DFT results

With HSE06 hybrid DFT, we obtain for aluminum on titanium's site in a stack of monoclinic HfO2(010) sandwiched between TiN(001) electrodes with 3.7 more oxygen atoms per nm² (at interface 1 in the electrode's terminating plane, bound to 5 N + 1 O, defect density 9.4×10¹³ per cm²) (remark: one site in one model; a hybrid's energy for a metal is a doubtful reference; not checked against measurements) a defect formation energy with E_F at the electrode's Fermi level, referenced to bulk fcc Al and hcp Ti of 1.41 eV.